Crystal	Theory	Log10 of the forward rate constant in s⁻¹ (200 °C, per site at unit coverages)	Log10 of the forward rate constant in s⁻¹ (300 °C, per site at unit coverages)	Log10 of the forward rate constant in s⁻¹ (400 °C, per site at unit coverages)	Log10 of the backward rate constant in s⁻¹ (300 °C, per site at unit coverages)
*CH2CH(CH)O + *O → *CHCH(CH)O + *OH on Ir(100)	harmonic transition-state theory on RPBE//rev-vdW-DF2	3.1	4.8	6.1	3.2